Formula; Space group; System; Theory; Result
S3Se3Sn2Zr; P3m1; at 2 GPa; r2SCAN+D3(BJ); "a 3.707 Å; cell length c 17.45 Å; ρ 5.290 g/cm^3; average nearest-neighbour interatomic distance 2.615 Å"
CdHg4Se4Te; I-4m2; -; r²SCAN; "a 4.433 Å; cell length c 31.09 Å; ρ 7.383 g/cm^3; average nearest-neighbour interatomic distance 2.693 Å"
MgZnS2; I-42d; at 4 GPa; r²SCAN; "a 5.444 Å; cell length c 10.81 Å; ρ 3.189 g/cm^3; average nearest-neighbour interatomic distance 2.329 Å; minimum first-shell distance around Zn 2.306 Å; maximum distance from Zn to its first-shell neighbors 2.306 Å"
Cs2Hg3S8Zr2; P-1; -; r²SCAN; "a 6.786 Å; b 8.109 Å; cell length c 9.198 Å; ρ 4.772 g/cm^3; average nearest-neighbour interatomic distance 2.571 Å"